Calculated properties

Formula & Space group & Functional & Compression modulus [GPa] & lab value \\
\hline
zinc-blende BeSe & F-43m & GFN1-xTB (tight binding) & 88 & bulk modulus = 92 GPa (zincblende) \\